Simulation summary

Task: estimate the MS1 result for trigonal Au3Ag7In2 (P3m1).
Answer: density of states within about 0.4 eV of the Fermi level 0.319 states/eV per atom

Q: What does DFT (PBEsol) give for P on the Ge site (PGe) (next to 1 Ge and 3 Si) in trigonal SnGeSi4 (P3m1) (on 1 of 6 sublattice sites)?
A: The density of states within about 0.4 eV of the Fermi level is 0.190 states/eV per atom.

Q: What does optB86b-vdW give for Hf on the Zr site (HfZr) (8-fold site) in hexagonal ZrNiCuAl (P-6m2) (on 1 of 8 sublattice sites)?
A: The density of states within about 0.4 eV of the Fermi level is 0.588 states/eV per atom.

Task: estimate the r2SCAN meta-GGA result for rutile iridium(IV) oxide.
Answer: density of states within about 0.4 eV of the Fermi level 0.463 states/eV per atom

Q: What does MS-B86bl give for P on the C site (P_C) (site 4 of 4) in rhombohedral Ta4V3C7 (R-3m) (14.3% P-doped)?
A: The density of states within about 0.4 eV of the Fermi level is 0.487 states/eV per atom.

Task: estimate the DFT (PBEsol) result for copper(II) aluminate spinel.
Answer: density of states within about 0.4 eV of the Fermi level 0.488 states/eV per atom, spin polarisation near the Fermi level -68.83 % and largest spin moment on one atom 0.635 μB

Q: What does r2SCAN meta-GGA give for a neutral H interstitial (H_i) in orthorhombic YRhGe (Pnma) (24-atom simulation cell)?
A: The density of states within about 0.4 eV of the Fermi level is 0.466 states/eV per atom.

Task: estimate the WC result for Ta4Cu3 (P6/mmm).
Answer: density of states within about 0.4 eV of the Fermi level 0.824 states/eV per atom

Task: estimate the optB88-vdW result for a neutral In-on-Ag antisite in AgIn2 (Fm-3m) (24-atom cell) (remark: doubtful).
Answer: density of states within about 0.4 eV of the Fermi level 0.404 states/eV per atom

Task: estimate the r2SCAN+SOC result for Al on the Sn site (AlSn) in tetragonal TiRuIrSn (I-4m2) (on 1 of 8 sublattice sites).
Answer: density of states within about 0.4 eV of the Fermi level 0.352 states/eV per atom

Q: What does r2SCAN+rVV10 give for S substituting for N (site 3 of 4) in Hf6ZrN7 (C2/m) (1 in 21)?
A: The density of states within about 0.4 eV of the Fermi level is 0.305 states/eV per atom.

Q: What does r2SCAN+rVV10 give for a neutral Hf vacancy in HfCoSi (P4/nmm) (24-atom cell)?
A: The density of states within about 0.4 eV of the Fermi level is 0.566 states/eV per atom.

Q: What does mBEEF give for Ba2Ti6O13 (C2/m)?
A: The density of states within about 0.4 eV of the Fermi level is 0.320 states/eV per atom.

Task: estimate the DFT (PBEsol) result for Fe on the Ti site (FeTi) (site 4 of 7) in rhombohedral HfTi7C4N4 (R3m) (4.76% Fe-doped).
Answer: density of states within about 0.4 eV of the Fermi level 0.335 states/eV per atom, spin polarisation near the Fermi level -1.26 %, net spin moment of the cell 0.600 μB and largest spin moment on one atom 0.527 μB

Task: estimate the DFT (PBEsol) result for monoclinic TaPd5 (P2/m).
Answer: density of states within about 0.4 eV of the Fermi level 0.538 states/eV per atom

Q: What does DFT (PBEsol) give for Pb substituting for In (site 2 of 3) in LaCu6In6 (C2/m) (1 in 12)?
A: The density of states within about 0.4 eV of the Fermi level is 0.295 states/eV per atom.

Q: What does r2SCAN meta-GGA give for Se substituting for C in Ti3AlC (R-3m) (1 in 7)?
A: The density of states within about 0.4 eV of the Fermi level is 0.786 states/eV per atom.

Q: What does DFT-LDA give for tetragonal SnGe (P-4m2)?
A: The density of states within about 0.4 eV of the Fermi level is 0.100 states/eV per atom.

Task: estimate the rev-vdW-DF2 result for Sb substituting for Ge in Nb5BGe3 (P63/mcm) (16.7% Sb).
Answer: density of states within about 0.4 eV of the Fermi level 0.538 states/eV per atom

Q: What does OFR2 give for Ir on the Ru site (IrRu) in orthorhombic TaRuP (Pnma) (on 1 of 8 sublattice sites)?
A: The density of states within about 0.4 eV of the Fermi level is 0.368 states/eV per atom.

Q: What does r2SCAN meta-GGA give for neutral antisite Ir on the Sn sublattice (IrSn) (4-fold site) in tetragonal CaIr2Sn2 (P4/nmm) (30-atom simulation cell)?
A: The density of states within about 0.4 eV of the Fermi level is 0.486 states/eV per atom.

Task: estimate the r2SCAN+SOC result for cubic U4Re7Si6 (Im-3m).
Answer: density of states within about 0.4 eV of the Fermi level 0.805 states/eV per atom

Task: estimate the DFT (PBEsol) result for Pd on the Ni site (PdNi) (next to 4 Fe, 5 Ni and 3 Pt) in monoclinic Fe3Co2Pt3Ni4 (Pm) (on 1 of 8 sublattice sites).
Answer: density of states within about 0.4 eV of the Fermi level 0.840 states/eV per atom, spin polarisation near the Fermi level -44.48 %, net spin moment of the cell 30.97 μB and largest spin moment on one atom 2.951 μB

Task: estimate the HSE06 hybrid DFT result for a neutral Ca vacancy in Ca2RhN2 (I4/mmm) (25-atom cell).
Answer: density of states within about 0.4 eV of the Fermi level 0.459 states/eV per atom